* InSn$_{3}$Se$_{6}$ (space group P2$_{1}$/m): r²SCAN+rVV10 5s-projected local density of states at the Fermi level per eV per indium atom 0.12, 5p-projected local density of states at the Fermi level per eV per indium atom 0.043, 5s-projected local density of states at the Fermi level per eV per tin atom 0.069, 5p-projected local density of states at the Fermi level per eV per tin atom 0.034, 4p-projected local density of states at the Fermi level per eV per selenium atom 0.092
* RuAu$_{5}$Zn$_{6}$ (space group Cmmm): DFT-r2SCAN shortest Ru–Zn distance 2.64 Å, shortest Au–Zn distance 2.70 Å
* FrAmCl$_{6}$ (space group R$\bar{3}$m): r²SCAN+rVV10 DOS effective mass m$_{d}$* of the conduction band 5.3 m₀, effective density of states in the conduction band at 300 K 3e+20 per cm³, gap to the next-higher conduction band in the same spin channel 0.04 eV, effective mass of a hole (m*$_{h}$) 4.6 m₀, m$_{h}$* (DOS) 8.2 m₀, VB effective density of states at 300 K 5.9e+20 per cm³
* NbMnCo4 (space group F-43m): DFT-r2SCAN stiffness coefficient c$_{11}$ 248 GPa, stiffness coefficient c$_{12}$ 157 GPa, stiffness coefficient c$_{44}$ 107 GPa